Computed values

1. aluminum vanadium oxide AlVO4 (space group Cmcm): r2SCAN0 calculated minimum direct band gap 5.729 eV
2. CuAu-type CuInS2, -1.5% isotropic strain within the (110) plane: DFT-HSE06 ε⊥ (normal to the (110) plane) 1.904 %
3. Mg3CuZn2 (space group P4/mmm): vdW-DF3-opt2 (remark: doubtful: it includes the strain energy of another functional's geometry) formation energy per atom -0.09 eV/atom
4. ordered Cs0.5Rb0.5PF4 (space group C2), in the CsRbAs2F8 lattice: PBE0 calculated minimum direct band gap 7.048 eV
5. ordered In0.25Ga0.75P0.25Sb0.75 (space group P3m1), uniaxial ε_[1-100] = -3%, ε⊥ = 0: PET-OMAD-S (machine-learned potential) (remark: without LO-TO splitting) highest phonon wavenumber at q = 0 (without LO–TO splitting) 312 cm^-1
6. Cu3P (space group Pm-3m): DFT (LDA) (remark: without LO-TO splitting) highest phonon wavenumber at q = 0 (without LO–TO splitting) 473 cm^-1
7. zirconium tantalum molybdenum germanide ZrTaMo2Ge2 (space group P4mm): DFT-r2SCAN volume 16.9 Å³/atom
8. Ag2CdSnS2Se2 (space group Fmm2): DFT-r2SCAN (remark: without LO-TO splitting) highest phonon wavenumber at q = 0 (without LO–TO splitting) 318 cm^-1